Formula  Symmetry  Method  Result  lab value
cubic Ca3B2N4  Pm-3m  r2SCAN+rVV10  density 2.61 g cm⁻³; decomposition energy (negative if stable) 24 meV per atom; atomisation energy per atom 5.64 eV atom⁻¹  Ca3B2N4 (β, cubic, Im-3m): density 2.511 g/cm³ (calculated from X-ray cell)
Sr4Zn3Al3Si17  R3c  r2SCAN meta-GGA  density 3.21 g cm⁻³; decomposition energy (negative if stable) 78 meV per atom; atomisation energy per atom 3.94 eV atom⁻¹; electronic DOS g(E_F) 0.22 per eV per atom  -
tetragonal Ba2BiCoO6  I4/mmm  r2SCAN+U  density 7.50 g cm⁻³; decomposition energy (negative if stable) 15 meV per atom  -
hexagonal LiAu5  P6/mmm  r2SCAN meta-GGA  density 13.64 g cm⁻³; decomposition energy (negative if stable) 95 meV per atom; atomisation energy per atom 3.27 eV atom⁻¹; electronic DOS g(E_F) 0.23 per eV per atom  -
trigonal Li3Y4Mg29  P3m1  r2SCAN meta-GGA  density 2.07 g cm⁻³; decomposition energy (negative if stable) 70 meV per atom; atomisation energy per atom 1.96 eV atom⁻¹; electronic DOS g(E_F) 0.53 per eV per atom  -
KBa2IrO6  P21/c  r2SCAN+rVV10  density 6.26 g cm⁻³; decomposition energy (negative if stable) 12 meV per atom; atomisation energy per atom 4.96 eV atom⁻¹  -
PbZn6In8Se20  I-4  r2SCAN+rVV10  density 5.53 g cm⁻³; decomposition energy (negative if stable) 39 meV per atom; atomisation energy per atom 3.21 eV atom⁻¹  -
La2CuSiI  P63/mmc  r2SCAN meta-GGA  density 6.13 g cm⁻³; decomposition energy (negative if stable) -26 meV per atom; atomisation energy per atom 4.54 eV atom⁻¹; electronic DOS g(E_F) 0.64 per eV per atom  -